## a-SiO2, reaction Si-O + CH3OH → Si-OCH3 + H-O of one molecule with one Si-O bond, at one 1.63 Å bond picked for a low transition state, with the attacked Si bonded to 4 O, and the leaving O to 2 Si at an angle of 125° to the bond
r²SCAN+rVV10 results
remark: barely checked against measurements; a learned potential made the glass; probably about 0.2 eV too low, to judge by coupled cluster on molecules
transition state energy ETS (referenced to the free gas and pristine glass): 0.24 eV
ΔE‡ relative to the molecule's lowest minimum beside the bond: 0.49 eV

## the gas-phase ion-pair formation e⁻ + CoCl2(OH2) → CoCl2⁻ + H2O⁺ + e⁻
ωB97M-V//ωB97X-D3(BJ) results
remark: not checked against measurements
thermodynamic threshold (T = 0 K): 10.64 eV

## gas-phase reaction LiEt → LiH + C2H4
transition-state theory on ωB97M-V//PBE0-D3(BJ) results
remark: not checked against measurements; the saddle lies below the separated products
log10 k∞ (s⁻¹) at 200 °C: 4.1
log10 k∞ (s⁻¹) at 300 °C: 5.6
log10 k∞ (s⁻¹) at 400 °C: 6.7

## amorphous InGaZnO4 cooled from the melt at 3 K/ps, Ga atom (bonded to 4 O; to 5 O without the defect; 2.73 Å from the defect) at interstitial H (charge -1; as H on metal; nearest metals In at 1.7 Å, Zn at 2.5 Å, Ga at 2.7 Å, Ga at 2.7 Å and Ga at 3.6 Å)
r2SCAN meta-GGA results
remark: not checked against measurements; a learned potential made the glass; usually not the lowest form at this charge; includes a lasting rearrangement of the glass; without the cell's charged background, about 0.2 eV higher per unit of positive charge; with the core hole its sign may differ
Ga 1s XPS binding energy shift (initial-state approximation) referenced to the mean of all Ga sites in the defect-free film: -0.46 eV
initial-state ΔBE(Ga 1s) vs. the same atom without the defect: -0.62 eV

## Pt(CH3)3Cp adsorbed on Si-terminated PtSi(011) (axes b < a < c)
detailed balance with unit sticking on rev-vdW-DF2 results
remark: this method missed its lab check on binding energies
log10 k_des(200 °C) in s⁻¹: 9.7
log10 k_des(300 °C) in s⁻¹: 11.0
log10 k_des(400 °C) in s⁻¹: 11.9

## gaseous IrH2F⁻, anion of: fluorodihydridoiridium
ωB97M-V//ωB97X-D3(BJ) results
ground-state multiplicity: 2

## the gas-phase reaction BMe2(nBu) → BMe2 + nBu
a collision-limit estimate on PBE0-D3(BJ) results
remark: not checked against measurements
log10 of an upper bound on the high-pressure rate constant in s⁻¹ at 200 °C: -24.6
log10 of an upper bound on the high-pressure rate constant in s⁻¹ at 300 °C: -16.8
log10 of an upper bound on the high-pressure rate constant in s⁻¹ at 400 °C: -11.3

## ZrCp(NMe2)3 adsorbed on hydroxylated anatase TiO2(001), with 4.7 terminal OH per nm², coverage 0.78 per nm², reacted: ZrC11H24N3 (with H from the surface, on O)
RPBE-D3//r²SCAN+rVV10 results
remark: not checked against measurements; the real surface's reconstruction is left out; other products may be lower
energy change on reactive adsorption of the gas-phase molecule (negative if exothermic): -2.13 eV

## gaseous GaF3(PMe3), name: trifluoro(trimethylphosphine)gallium
ωB97M-V//ωB97X-D3(BJ) results
negative of the cation's reorganisation energy from the neutral geometry (cation fragments into a loose complex): -1.46 eV

## gas-phase dissociative electron attachment e⁻ + CuCp2 → CuCp⁻ + Cp
B2GP-PLYP-D3(BJ)//ωB97X-D3(BJ) results
remark: not checked against measurements; a structure keeps a stray imaginary mode
thermodynamic threshold (T = 0 K): 0.66 eV

## cubic indium monophosphide [F-43m, No. 216], oxygen on the phosphorus site (OP), neutral, 1 unpaired electron, 1e20 defects/cm³
HSE06 (partly with r²SCAN force constants) + T-matrix and Boltzmann transport results
remark: the same calculation in r2SCAN missed its lab check; leaves out scattering by the defect's spin or reorientation
relative reduction in κph (300 K): 33 %
thermal resistivity increment ΔW (300 K): 7.0 m K/kW

## LaF3(0001) slab, reaction La(HCOO)2* + F* + HCOOH(g) → La(HCOO)3* + HF(g) at a top La atom (originally bonded to 9 F), 1.33 nm² cell
HSE06-D3(BJ)//r²SCAN+rVV10 results
remark: not checked against measurements
reaction energy of ligand uptake: -0.07 eV

## gas-phase dissociative ionization e⁻ + Zn(NEtMe)2 → Zn(NEtMe) + NEtMe⁺ (rearranged) + 2 e⁻
B2GP-PLYP-D3(BJ)//ωB97X-D3(BJ) results
remark: not checked against measurements
thermodynamic threshold (T = 0 K): 8.24 eV

## the gas-phase dissociation VCl3(SMe)⁺ → VCl3 + SMe⁺
ωB97M-V//ωB97X-D3(BJ) results
remark: not checked against measurements
energy change on dissociation at 0 K: 2.26 eV

## the Σ9 (114)[1-10] symmetric tilt grain boundary in bcc W, pulled along its normal at 0 K with the lateral lattice held, 34-site bicrystal 4.5 Å across at its narrowest with boundaries 13 Å apart, 520 eV cutoff
GGA-PBEsol results
remark: not checked against measurements; usually a few % past an instability
peak normal stress σ_max in an ab initio tensile test: 35.9 GPa

## solid Zr(C11H23N2)(C5Me5)(Me)2 (C11H23N2 has SMILES CCN=C([N-]C(C)(C)C)C(C)(C)C), molecular crystal, space group P21/c, 4 formula units per primitive cell, an ordered model of a disordered crystal
rev-vdW-DF2 results
remark: this method missed its lab check on differences between like compounds; this functional's sublimation energies depend on the pseudopotentials
electronic sublimation energy (no vibrational corrections): 136.5 kJ mol⁻¹
approximate solid-to-gas enthalpy change at 298 K (static energy change − 2RT): 131.5 kJ mol⁻¹
energy cost of breaking up the lattice into free molecules without geometry relaxation: 140.2 kJ mol⁻¹
monomer relaxation energy E(optimized) − E(crystal geometry): -3.7 kJ mol⁻¹

## B–S pair (neutral atoms, isolated), lowest electronic state found
scalar-relativistic r²SCAN results
HOMO energy at 0.7 Å: -2.13 eV
HOMO energy at 0.8 Å: -3.56 eV
HOMO energy at 0.9 Å: -5.00 eV
HOMO energy at 1 Å: -5.91 eV
HOMO energy at 1.1 Å: -6.42 eV
HOMO energy at 1.2 Å: -6.79 eV

## TaNI(ads) on nitrogen-terminated ε-TaN(10-11)
RPBE//rev-vdW-DF2 results
remark: the same calculation in rev-vdW-DF2 missed its lab check
formation energy ΔEf with respect to solid tantalum and gaseous HI, NH3 and H2: -2.31 eV

## amorphous multicomponent oxide with In, Ga and Zn cations in a mole ratio of 1:1:2, Ga atom (bonded to 6 O at 1.89 to 2.12 Å), defect-free, quenched sample 6
HSE06 on r²SCAN geometries results
remark: such values missed their lab check; a learned potential made the glass
⁷¹Ga C_Q: 11.9 MHz

## IrO(acac)(ad) → Ir(acac)(ad) + O(ad) on iridium (211), acac: acetylacetonate
harmonic transition-state theory on r²SCAN+rVV10//rev-vdW-DF2 results
remark: the same calculation in rev-vdW-DF2 missed its lab check on barriers; the barrier may be too low, as DFT didn't follow the whole path
base-10 logarithm of the forward reaction rate constant in s⁻¹ at 200 °C: 6.4
base-10 logarithm of the forward reaction rate constant in s⁻¹ at 300 °C: 7.6
base-10 logarithm of the forward reaction rate constant in s⁻¹ at 400 °C: 8.4
log10 kb (s⁻¹ per site, unit coverages) at 300 °C: 3.8

## hexagonal zirconium boride (ZrB2) [P6/mmm, No. 191], solute W atoms, rich limits set by the pure elements or spontaneous vacancies, ignoring other compounds
optB86b-vdW on r²SCAN geometries results
remark: not checked against measurements; may not be converged with the cell's size; this route is in doubt
equilibrium Ea for interstitial diffusion from the ground-state site, Zr-rich: 11.95 eV
equilibrium Ea for interstitial diffusion from the ground-state site, B-rich: 15.11 eV

## the gas-phase dissociation TaClBr4 → TaClBr3 + Br
r²SCAN-D4//ωB97X-D3(BJ) results
remark: not checked against measurements
0 K bond dissociation energy: 3.03 eV

## 4H-carborundum, oxygen–phosphorus defect pair (OC–PC), 4H polytype, charge +1, C1 symmetry
HSE06 at r²SCAN's lattice results
average distance between the defect O atom and 2 neighboring Si atoms: 1.679 angstrom

## gaseous TeCl(NH2)
PBE0-D3(BJ) results
dipole moment of the molecule, μ: 1.96 D
energy of the highest occupied molecular orbital: -6.36 eV
theoretical frontier orbital energy gap: 4.38 eV
ZPE: 71.3 kJ mol⁻¹
standard molar entropy S°_m(298 K): 306 J/(mol K)
harmonic wavenumber of the most intense infrared absorption: 508 1/cm

## zinc blende GaN with B on 2.08% of the cation sites, stress-free, one quasi-random Ga47BN48 cell
r²SCAN+rVV10 results
average Bader charge per Ga atom: 1.65 e
average Bader charge per B atom: 2.20 e
average Bader charge per N atom: -1.67 e

## gas-phase reaction [InH2(OEt)]2 → 2 InH2(OEt)
PBE0-D3(BJ) results
remark: not checked against measurements
ΔH_298K of dissociation: 201.1 kJ mol⁻¹
entropy change of the reaction at 298 K and 1 bar: 205 J/(mol K)

## gas-phase reaction RuCp(allyl)(CO) → RuCp(CO) + allyl
CCSD(T)//PBE0-D3(BJ) results
remark: not checked against measurements; the program warned about an electronic state
BDE at 298 K: 379.8 kJ mol⁻¹

## monoclinic Cu-Al compound CuAl [C2/m, No. 12], randomly distributed Al vacancies, 12.0 per 100 lattice sites, or 24% of the Al sites, atoms at rest, averaged over directions
PBEsol + Kubo-Greenwood results
remark: not checked against measurements; the lattice partly rebuilt itself on relaxing; a cell changed shape, which a film might not allow; not fully relaxed
residual resistivity ρ0: 47.8 μΩ·cm
residual resistivity per unit defect concentration: 4.0 μΩ cm per % of sites

## gaseous Ru(C6H6)(chd)⁻, doublet, anion of: (benzene)(1,3-cyclohexadiene)ruthenium
ωB97X-D3(BJ) results
remark: more diffuse functions might bind the anion more; the ion is at best metastable
energy of zero-point vibrations: 6.094 eV

## an isolated pair of neutral Tc and Rh atoms, lowest electronic state found, head-on collision, by centre-of-mass energy
scalar-relativistic CCSD(T) results
remark: not checked against measurements
closest-approach distance at 1 eV: 1.719 angstrom
closest-approach distance at 3 eV: 1.648 angstrom
closest-approach distance at 10 eV: 1.512 angstrom
closest-approach distance at 30 eV: 1.344 angstrom
closest-approach distance at 100 eV: 1.122 angstrom
closest-approach distance at 1000 eV: 0.687 angstrom

## wurtzite gallium mononitride, fluorine–hydrogen defect pair (F_N–H_i), in its lowest form at each charge
DD-r²SCAN results
remark: the pair may not be bound; not checked against measurements
relaxation volume in charge state +3 with the Fermi level at the valence band maximum: 12.3 Å^3
V_rel (q = +3, EF = CBM): 30.4 Å^3
formation energy shift per percent of tensile biaxial (001) strain, q = +3, at EF = EV: -322 meV/%
dE_f/dε for uniaxial stress ∥ [100] (ε > 0 in tension, q = +3, EF = E_VBM, min. over orientations): -129 meV/%
upper limit over orientations of the formation energy vs. tensile strain slope, uniaxial stress along [100], charge +3, Fermi energy at the valence band edge: -93 meV/%

## the reaction ScBr3* + H* → ScBr2* + HBr* on Al/Sc-terminated Al3Sc(111)
optB88-vdW//rev-vdW-DF2 results
remark: the same calculation in rev-vdW-DF2 missed its lab check; no saddle, and the path may rise further; the top lies below the separated reactants or products
energy of the highest point on the proposed path relative to the reactants adsorbed separately: 2.52 eV